According to r²SCAN, SnPd<sub>2</sub>Sb (#51) has a CIELAB lightness L* of 86, an a* coordinate in CIELAB color space of -4, a yellowness (b*) of 11 and a C*<sub>ab</sub> of 11.
According to r²SCAN+rVV10, C<sub>16</sub>H<sub>24</sub>N<sub>2</sub>NiO<sub>14</sub>S<sub>2</sub> (#2) has a computed band-gap energy of 1.49 eV.
According to r²SCAN, Cu<sub>4</sub>ScY (#216) has a shortest Cu–Cu distance of 2.54 Å, a minimum scandium–copper bond distance d<sub>min</sub> of 3.00 Å and a minimum yttrium–copper bond distance d<sub>min</sub> of 3.00 Å.
According to r²SCAN+U, VSc<sub>2</sub>MnO<sub>6</sub> (#1) has a C24 of -10.0 GPa, a C25 of -3.2 GPa, a C26 of 1.2 GPa, a C34 of 0.1 GPa, a C35 of -6.9 GPa and a C36 of 3.2 GPa.